We ran r²SCAN+rVV10 on the reaction C4H9S* + H2O → BuSH + OH* at a full inhibitor layer of butanethiol (bound by BuSH + OH* → C4H9S* + H2O; 3.0 per nm²) on hydroxylated m-ZrO2(-111) with 4.5 × 10¹⁴ bridging OH/cm² (lateral cell area: 1.33 nm²) (remark: this method missed its lab check on layers' densities and losses) and found that its E_a from the adsorbed state is 0.58 eV, its E_TS − E(separated reactants) is -0.34 eV, its ΔE, separated reactants → adsorbed products is -0.50 eV, its ΔE_r for non-interacting reactants going to non-interacting products is 0.52 eV and its gaseous product desorption energy is 1.02 eV. When C (Fd-3m) (under uniaxial compression along [100], all other stress components relaxed) is calculated with r2SCAN, the stored elastic energy at 0.8% strain in compression is 1.3 meV atom⁻¹, the stored elastic energy at 2% strain in compression is 7.9 meV atom⁻¹, the stored elastic energy at 4% strain in compression is 31.7 meV atom⁻¹, the stored elastic energy at 6% strain in compression is 72.0 meV atom⁻¹, the stored elastic energy at 8% strain in compression is 129.0 meV atom⁻¹ and the stored elastic energy at 10% strain in compression is 203.3 meV atom⁻¹. We ran transition-state theory on HSE06-D3(BJ)//r²SCAN+rVV10 on aniline adsorbed on amorphous SiO2 with 4.1 OH/nm² (lateral cell area 1.45 nm², under 10 Pa of gas) (remark: not checked against measurements; one patch of a glass that a learned potential made; the slab has a lower form) and found that its log10 of the equilibrium site occupancy (fraction of sites) by the intact molecule at 250 °C, neglecting reactions is -2.8. When the reaction Hf(NMe2)4 → HfC8H24N4(H)* (in which the surface's O-H bond parts, with what it took from the surface in brackets; Hf(NMe2)4 = tetrakis(dimethylamido)hafnium) at a full inhibitor layer of hexanethiol (bound by HexSH + OH* → C6H13S* + H2O; 4.2 per nm²) on amorphous HfO2 with 6.7 OH per nm² (1.19 nm² cell) is calculated with rev-vdW-DF2//r²SCAN+rVV10 (remark: not checked against measurements; one patch of a glass that a learned potential made; other bonds change too), the ΔE, separated reactants → adsorbed products is 0.01 eV. We ran optB88-vdW//rev-vdW-DF2 on *CH3C(C)CHC(C)CH3 → *CH3C(C)CHC(C)CH2 + *H over Ru(0001) (remark: not checked against measurements) and found that its reaction energy E_rxn, non-interacting separate adsorbates is 0.22 eV. We ran ωB97M-V/SMD//B3LYP-D4 with 12 explicit outer waters and a learned potential's vibrations on the aqueous conversion of [Mg(C3H2O4)(H2O)4] (octahedral, singlet, ligand bound by 2 carboxyl O) to [Mg(C3H2O4)(H2O)5] (octahedral, singlet, ligand bound by 1 carboxyl O) (balanced by liquid water; ligand, in any protonation state: malonate) (remark: not checked against measurements; unsure by about 10 kJ/mol) and found that its standard-state Gibbs free energy change (25 °C) is 13.0 kJ/mol. When gaseous InMe2(OAc) (name: (acetato)dimethylindium) is calculated with ωB97M-V without VV10//ωB97X-D3(BJ) (remark: not checked against measurements), the rotationally averaged electronic polarisability in the static limit is 13.5 Å3. We ran LAK on r²SCAN geometries on an O atom (neighbours Zn at 1.88 Å (which has 4 O), In at 2.06 Å (3 O), In at 2.14 Å (5 O); 2.91 Å from the defect) at an O vacancy holding one H (charge 0; as H on metal; the missing O was bonded to 2 In and 2 Zn; nearest metals In at 1.9 Å, In at 2.2 Å, Zn at 2.3 Å, Zn at 2.5 Å and In at 3.5 Å) in amorphous mixed oxide of indium, gallium and zinc in the atomic proportions 1:1:4 (remark: not checked against measurements; a learned potential made the glass; it may ionize in a larger cell; this form is never the stable one in HSE06) and found that its Fermi contact coupling A_iso of ¹⁷O is -63.2 MHz, its principal ¹⁷O hyperfine coupling constant of smallest magnitude is -51.4 MHz, its intermediate-magnitude ¹⁷O A-tensor principal component is -51.7 MHz and its principal ¹⁷O HFCC (largest in magnitude) is -86.6 MHz. We ran HSE06-D3//r²SCAN+rVV10 on hydrogen adatom on chlorine-terminated silicon (100)-(2×1) with one chlorine atom on each dimer atom (surface coverage 0.85 /nm²) (remark: not checked against measurements; a bond of the surface opens) and found that its adsorption energy (negative if bound) is -1.23 eV and its adsorption energy relative to ½ H2 is 1.04 eV. We ran RPBE//r²SCAN+rVV10 on the clean (110) surface of rutile-phase SnO2 following HCl adsorption to a coverage of 7.0 molecules/nm² (lateral cell area of 1.29 nm²) (remark: a rebuilt layer, which a real surface needn't reach; sensitive to the slab's thickness) and found that its vacuum level shift relative to the unmodified surface, referenced to the electrostatic potential deep in the slab is 0.47 eV. We ran r2SCAN on non-polar orthorhombic (Pbcn) HfO2 with Ca on 3.12% of the cation sites, compensating vacancies on 1.56% of the O sites and uncompensated vacancies on 1.56% of the O sites (relaxed lattice parameters and positions (zero stress), one Hf31CaO62 SQS, no configurational averaging) (remark: not checked against measurements) and found that its pseudocubic short-axis length is 4.916 angstrom, its b_pc (a_pc ≤ b_pc ≤ c_pc) is 5.225 angstrom and its largest of the three pseudocubic cell lengths is 5.727 angstrom. When Ni(Me-amd)2 adsorbed on Al/Ni-terminated NiAl(110) precovered with 4.9 CN per nm² (1.64 nm² cell, Me-amd: N,N'-dimethylacetamidinate) is calculated with optB88-vdW//rev-vdW-DF2 (remark: the same calculation in rev-vdW-DF2 missed its lab check on clean surfaces), the adsorption energy E_ads (negative = bound) is -3.37 eV.